At the HISS level, Ge on N's site in beta-Si3N4 (P63/m) (on the N site with 3 Si neighbours at a mean 1.73 Å, net spin 1 μB at charge +2 and 0 μB at charge +1) (remark: one charge is never the lowest (negative U); such barriers missed their lab check, and real ones can be far lower) shows a classical capture barrier from the configuration-coordinate curves (hole capture at charge +1) of 0.02 eV and a Marcus capture barrier (hole capture at charge +1) of 0.02 eV.

At the PBEsol level, self-diffusion along a grain boundary in fcc Rh (Σ9 symmetric tilt, plane (114), axis [1-10]) (remark: the same calculation in r2SCAN missed its lab check) shows an activation energy including any defect formation (along [1-10]) of 2.48 eV, an activation energy including any defect formation (along [22-1]) of 2.93 eV and an activation energy in the easiest direction minus the bulk's of -1.59 eV.

According to HSE06 on r2SCAN+rVV10 geometries, HfO2 (monoclinic, P21/c) (film constrained in plane to the (001) net of the polar phase, biaxially strained by -1%, in its own energetically favored orientation) (remark: not checked against measurements) has a calculated band gap of 5.80 eV.

At the HSE06 level, Ga_Si–P_Si in alpha-quartz silicon dioxide (P3221) (charge -1, spin 1/2, about C1 symmetry, nucleus: O with 1 Si at 1.61 Å and 1 P at 1.70 Å, 1.7 Å from the atom with the most spin) (remark: this charge is never the stable one) shows a net p spin on the atom (in its PAW sphere) of 0.126 electrons.

According to ωB97M-V//PBE0-D3(BJ), the gas-phase reaction SiF3Cl → SiF3 + Cl has a bond dissociation enthalpy at 298 K of 497.4 kJ/mol, a Gibbs energy of reaction at 298 K and 1 bar of 455 kJ/mol, a Gibbs energy of reaction at 500 K and 1 bar of 427 kJ/mol and a Gibbs energy of reaction at 700 K and 1 bar of 398 kJ/mol.

According to rev-vdW-DF2, the bond scission of adsorbed CH3N(CH2)CH2CN(CH3)CH3 that gives CH3N(CH)CH2CN(CH3)CH3* and H* on cobalt (0001) (remark: this method missed its lab check) has an activation barrier from the adsorbed reactant of 0.32 eV.

At the r²SCAN level, V_O–H_i in indium gallium zinc oxide (P2/m) (Ga and Zn ordered in rows, charge +1, Cs symmetry, local vibrational mode: the 3rd highest of 3) shows a share of the mode's kinetic energy (on the defect's H) of 0.92.

According to scalar-relativistic r2SCAN, an isolated pair of neutral Ar and Cs atoms (lowest electronic state found, positive if the Cs end is positive) has a dipole moment (2 Å apart) of -0.02 D, a dipole moment (2.2 Å apart) of -0.14 D, a dipole moment (2.4 Å apart) of -0.53 D, a dipole moment (2.6 Å apart) of -0.95 D, a dipole moment (2.8 Å apart) of -1.27 D and a dipole moment (3 Å apart) of -1.46 D.

According to r2SCAN+rVV10, a C atom (in C4H10Al; bonded to 3 H and C; one of 2 alike) of reacted AlEt3 (split into C4H10AlCl (with Cl from the slab, with no bond to the surface) and C2H5 (on Si)) on Si(100)-(2×1), with one Cl on each dimer atom (coverage 0.85 per nm²) (remark: other products may be lower) has a bond length C-H of 1.09 Å, a bond length C-C of 1.53 Å and a height above the adsorbate-free surface's top heavy atom of 3.3 Å.

At the r2SCAN+rVV10 level, a surface Al atom (bonded to 4 O, and to Si of the adsorbate; 1.6 Å below the adsorbate-free surface's top heavy atom) beside reacted SiCl2 (turned into Cl2HOSi (with OH from the slab, on Al)) on amorphous Al2O3 with 7.2 OH per nm² (coverage 0.90 per nm²) (remark: one small patch, and a learned potential made the glass; the surface is metastable, as it has a lower form; other products may be lower) shows a shortest bond length Al-O of 1.79 Å, a longest bond length Al-O of 1.96 Å and a bond length Al-Si (to the adsorbate) of 2.48 Å.

According to r2SCAN+rVV10, the reaction Ru(dmbd)(CO)3 → Ru(dmbd)(CO)2* + CO* (Ru(dmbd)(CO)3 = tricarbonyl(2,3-dimethylbutadiene)ruthenium) at a full inhibitor layer of acetylacetone (enol) (bound by Hacac → C5H7O2* + ½ H2; 2.5 per nm²) on bare Ru(0001) (1.57 nm² cell) (remark: not checked against measurements; the inhibitors move aside, over an unknown barrier) has a reaction energy (from the separated reactants to the adsorbed products) of -1.29 eV.

At the r²SCAN level, substitutional Al solute on the Zn site at the (0001) deformation fault (I2) in zinc(II) oxide (P63mc) (in the q = +1 charge state) (remark: not checked against measurements) shows a segregation energy (on the site nearest the fault plane, negative if bound, from the side of the polar fault on which the guest's energy is lower) of 0.127 eV and a segregation energy (on the lowest site near the fault, negative if bound, from the side of the polar fault on which the guest's energy is lower) of 0.003 eV.

According to rev-vdW-DF2 with HSE06 band edges, the point defect Ga_B in zinc-blende boron monophosphide (F-43m) (using elemental reference phases for the atomic chemical potentials) (remark: not checked against measurements) has a formation energy with Fermi level in mid gap of 2.12 eV and a most stable charge with Fermi level in mid gap of 0.00 e.

At the B2GP-PLYP-D3(BJ)//ωB97X-D3(BJ) level, the gas-phase dissociative ionization e⁻ + Rh(Me-amd)(cod) → Rh(cod)⁺ + Me-amd + 2 e⁻ (Me-amd: N,N'-dimethylacetamidinato, cod: 1,5-cyclooctadiene) (remark: not checked against measurements) shows a thermochemical threshold energy at 0 K of 10.09 eV.

According to r2SCAN-D4//PBE0-D3(BJ), the gas-phase reaction ZnCl(O2CH) → ZnHCl + CO2 (remark: not checked against measurements) has a reaction enthalpy at 298 K of 45.5 kJ/mol.

According to transition-state theory on optB88-vdW//r2SCAN+rVV10 (no better than guessing on published processes), the initial uptake of bis(ethylcyclopentadienyl)ruthenium after the inhibitor bis(dimethylamino)dimethylsilane (100 Pa; a layer with a one-molecule gap in each cell wherever it stays, which leaves SiOCH with none) on natively oxidized Cu (modeled by Cu2O(100), 5.6 μ-OH/nm²) vs SiOCH (modeled by methylated a-SiO2, 2.8 Si-CH3/nm², 1.4 OH/nm²) (under 10 Pa of precursor) (remark: r2SCAN+rVV10 missed its lab check on sticking probabilities; first steps on ideal surfaces, not a film's selectivity; one patch of a glass that a learned potential made; the slab may have a lower form; this approach missed its lab check on selectivity; uptake on SiOCH may be too high; uptake on oxidised Cu is rough) has a log10 of the uptake rate on oxidised Cu over that on SiOCH (250 °C) of 7.6 and a log10 of the uptake rate on oxidised Cu over that on SiOCH (350 °C) of 5.6.

According to detailed balance with unit sticking on r2SCAN+rVV10//rev-vdW-DF2, MoCl3 adsorbed on Si-terminated Mo5Si3(110) (remark: the same calculation in rev-vdW-DF2 missed its lab check on binding energies) has a log10 of the desorption rate constant in s⁻¹ (200 °C) of -31.4, a log10 of the desorption rate constant in s⁻¹ (300 °C) of -22.7 and a log10 of the desorption rate constant in s⁻¹ (400 °C) of -16.6.

At the HSE06 on r2SCAN geometries level, an O atom (bonded to 3 In and 1 Zn at 2.09 to 2.26 Å) in amorphous 2:2:1 indium-gallium-zinc oxide (pristine structure from quench run 4) (remark: such values missed their lab check; a learned potential made the glass; the sign means little, as η is near 1) shows a quadrupole coupling C_Q of ¹⁷O of -2.07 MHz.

According to scalar-relativistic r2SCAN, an isolated neutral Br–Sb atom pair (lowest-energy state found, zero impact parameter, as a function of c.m. collision energy) (remark: not checked against measurements) has a distance of closest approach (at 1 eV) of 1.949 Å, a distance of closest approach (at 3 eV) of 1.870 Å, a distance of closest approach (at 10 eV) of 1.701 Å, a distance of closest approach (at 30 eV) of 1.476 Å, a distance of closest approach (at 100 eV) of 1.180 Å and a distance of closest approach (at 300 eV) of 0.923 Å.

At the rev-vdW-DF2//r2SCAN+rVV10 level, the reaction [I]* + Ru(EtCp)2 → EtCp* + [I]Ru(EtCp) (Ru(EtCp)2 = bis(ethylcyclopentadienyl)ruthenium) at a full inhibitor layer of iodoethane (bound by EtI → C2H5* + I*; 2.7 per nm²) on clean (111) facet of Cu (simulation cell cross-section 1.48 nm²) (remark: not checked against measurements) shows a reaction energy (from the separated reactants to the separated products) of 3.16 eV.

At the r2SCAN-D4//PBE0-D3(BJ) level, the gas-phase reaction Bi(iBu)3 → Bi(iBu)2 + iBu (remark: not checked against measurements) shows a bond dissociation enthalpy at 298 K of 183.0 kJ/mol.

At the ωB97X-D3(BJ) level, gaseous ZrCl2(OiPr)⁺ (singlet, cation of: dichloro(isopropoxo)zirconium) shows a Zr-Cl distance (center to ligand) of 2.280 Å, a Zr-O distance of 1.817 Å, a Cl-Zr-Cl angle of 112 degrees and a Cl-Zr-O angle of 109 degrees.

According to HSE06, the point defect Mg_Zr in monoclinic zirconium oxide (charge -1, spin 1/2, about C1 symmetry, nucleus: O with 3 Zr at 2.03 to 2.18 Å, 2.87 Å from the atom with the most spin) (remark: this charge is never the stable one) has an isotropic ¹⁷O hyperfine coupling a of -5.25 MHz, an axial ¹⁷O hyperfine coupling b (A∥ = a + 2b) of -5.43 MHz, a quadrupole coupling eQVzz/h of ¹⁷O of -0.97 MHz, a field-gradient asymmetry η of 0.51, a net spin on the atom (in its Voronoi cell) of 0.030 electrons and a net s spin on the atom (in its PAW sphere) of 0.001 electrons.

At the RPBE//rev-vdW-DF2 level, CH3CHCH2* → CH2CHCH2* + H* on Co/Si-terminated CoSi2(110) (remark: not checked against measurements) shows a reaction energy (each species adsorbed separately) of 0.62 eV.

At the r²SCAN level, Cu dissolved interstitially in amorphous silicon nitride SiN:H with 20% H (most stable site in each amorphous cell, cell-averaged) (remark: not checked against measurements; the glass is a bond-switching model; the guest binds to a flaw of the glass in some cells) shows a transition level above valence band (+1/-1) of 2.20 eV.

According to TASK on r2SCAN geometries, 4H-SiC (P63mc) with Ga on 2.78% of the Si sites (1.3×10²¹ cm⁻³) (periodic array of neutral dopants, site beside 4 C (hexagonal), at the undoped r2SCAN lattice, site symmetry 3m, no spin-orbit coupling) (remark: the same calculation in HSE06 missed its lab check; another form is close in energy, and other methods may prefer it) has a calculated change in the band gap on doping (between the host-like band edges) of -0.063 eV.

At the HSE06 on r2SCAN geometries level, an O atom (bonded to 1 In, 1 Ga and 2 Zn at 1.91 to 2.20 Å) in amorphous In-Ga-Zn oxide (In:Ga:Zn = 1:3:6) (defect-free, quenched sample 1) (remark: such values missed their lab check; a learned potential made the glass) shows a quadrupole coupling C_Q of ¹⁷O of 1.96 MHz.

At the RPBE on r2SCAN geometries level, Ir on Ti's site in amorphous Ti47N33O20 (mean over sites) (remark: not checked against measurements; a learned potential made the glass; some hops don't start from their lowest state; sites were chosen for an easy hop of the host's atom) shows a binding energy to a neighbouring Ti vacancy (positive if they attract) of -0.25 eV, a barrier to hop into a neighbouring Ti vacancy of 1.20 eV and an activation energy of the vacancy hop relative to Ti's own (barrier difference less binding) of 0.47 eV.

According to r2SCAN+rVV10, the reaction Y-O + HF → Y-F + H-O of one molecule with one Y-O bond in amorphous Y2Si2O7 (at one 2.26 Å bond picked for a low transition state and for a low product, with the attacked Y bonded to 8 O, and the leaving O to 1 Si and 2 Y at angles of 98° and 141° to the bond, before the molecule comes) (remark: a learned potential made the glass) has a Bader charge of the attacked Y of 2.32 e and a Bader charge of the leaving O of -1.56 e.

According to r2SCAN + transition-state theory with r2SCAN vibrations, the Si vacancy on the Si-terminated (111) surface of CsCl-type RuSi (most stable bulk-truncated termination) (remark: this method missed its lab check on pure metals' adatoms; this ideal face wouldn't be stable in equilibrium) has a log10 of the defect's own diffusion coefficient in cm²/s at 300 °C of -5.4, a log10 of the surface mass-transport diffusivity δD in cm³/s at 100 °C (stoichiometric crystal) of -39.4, a log10 of the surface mass-transport diffusivity δD in cm³/s at 300 °C (stoichiometric crystal) of -28.7 and a log10 of the surface mass-transport diffusivity δD in cm³/s at 400 °C (stoichiometric crystal) of -25.7.

At the r²SCAN level, S dopant at the coincident-lattice interphase boundary between Rh(111) and body-centred cubic Ta(110) (substituting on the most compressed Rh site, one solute atom per 0.75 nm², matched at 6:5 surface cells, rotated by 19.5°, Ta strained by -0.4% and -2.4%) (remark: not checked against measurements; an idealized interface, with no sites tried inside the Ta) shows a segregation energy from a substitutional site in bulk Rh (negative if bound) of -0.29 eV.

At the HSE06 level, Cr on W's site beside a vacancy of Se in free-standing monolayer 2H-WSe2 (remark: may be a broken-symmetry spin state; such sites, shapes and spins missed their lab check) shows a net spin moment (charge 0) of 2 μB, a net spin moment (charge -1) of 1 μB and a net spin moment (charge -2) of 2 μB.